DFT results

A neutral vacant Ir site (Va_Ir) (4-fold site) in tetragonal Y2Ir3CoGa4 in #115 (cell size N_atoms = 30) was studied in v2-sregTM, where its density of states within about 0.4 eV of the Fermi energy equals 0.577 states/eV per atom.